Simulation summary

Crystal, Space group, System, Functional, Average nearest-neighbor distance [Å], Film thickness measured between the outermost atomic centers [Å], Shortest interatomic distance [Å]
La2AuGe, P4/mmm, "(110) surface, 10.3 Å film", r²SCAN, 3.110, 8.467, 3.071
hexagonal CaAu2In, No. 194, "(10-10) face, slab thickness = 4.1 Å", r²SCAN, 2.854, 2.741, 2.819